DFT results

ordered Mg₀.₂₅Hg₀.₅Zn₀.₂₅Te [Pmm2] by PET-MAD-S 1.6 (machine-learned potential) -> bulk modulus K 41 GPa
CsLiSnBr2Cl4 [C2] by GGA-PBEsol -> bulk modulus K 13 GPa
ordered Mg₁.₅Zn₀.₅SiO₄ [R3̄m] by rigid-ion Morse (force field) -> bulk modulus K 186 GPa
Sr2PdZn [R3m] by GGA-PBEsol -> bulk modulus K 26 GPa
Li₂TiCl₆ [R3̄] by SevenNet-l3i5+D3(BJ) (machine-learned potential) -> bulk modulus K 21 GPa
Ir₃Zn [P4/mmm] by GGA-PBEsol -> bulk modulus K 284 GPa
Ti6Mn3TlCd2 [Cmmm] by GGA-PBEsol -> bulk modulus K 136 GPa
ZrAuIn [P6₃/mmc] by GGA-PBEsol -> bulk modulus K 125 GPa
thortveitite-type yttrium disilicate by GGA-PBEsol -> bulk modulus K 145 GPa [experiment: Y2Si2O7 (γ, P21/c): bulk modulus = 112 GPa (ceramic)]
ZrW₂Mo₅ [I4/mmm] by GGA-PBEsol -> bulk modulus K 257 GPa
Sr₅AsP₇ [Cm] by PET-OMat-S (machine-learned potential) -> bulk modulus K 43 GPa
KRbCaZn₂Se₄ [Cm] by GGA-PBEsol -> bulk modulus K 28 GPa
Nb₃MoS₈ [R3m] by rVV10 -> bulk modulus K 53 GPa
Nb6MoRh [Cmmm] by GGA-PBEsol -> bulk modulus K 211 GPa
AcZn₂VN₄ [I4̄2m] by MACE-MPA-0+D3(BJ) (machine-learned potential) -> bulk modulus K 141 GPa
ordered Sn₀.₅Ge₀.₂Si₀.₃ [R3m] by r²SCAN -> bulk modulus K 55 GPa
Y₃PdZn₂ [P3̄m1] by HSE -> bulk modulus K 70 GPa
Ca₄La₄IrRu [I4/mmm] by GGA-PBEsol -> bulk modulus K 39 GPa
Sn2Pt2S4TeSe3 [Cm] by rVV10 -> bulk modulus K 40 GPa
Hf₂Au₃Rh [P4mm] by MACE-MPA-0 (machine-learned potential) -> bulk modulus K 177 GPa
IrNiSn4 [P4/mmm] by PET-OMat-S (machine-learned potential) -> bulk modulus K 90 GPa
Ta4SnC2P [P-6m2] by HSE -> bulk modulus K 218 GPa
ordered Mg₀.₂₅Hg₀.₂₅Zn₀.₅S [I4̄2m] by GGA-PBEsol -> bulk modulus K 68 GPa
LiSeSbS [Pm] by rev-vdW-DF2 -> bulk modulus K 32 GPa